Simulation summary

Crystal, Case, Method, Remark, (+3/+2) charge transition level above the a-HfO₂ VBM [eV], (+2/+1) charge transition level above the a-HfO₂ VBM [eV]
V_O with added H near the a-HfO₂/a-SiO₂ interface, distance from interface 1 into the amorphous HfO₂: 5.5 Å, HISS, one site in one model; a metastable level in HSE06; the passivant doesn't stay bonded at the defect; the same calculation in HSE06 missed its lab check, 4.51, 2.40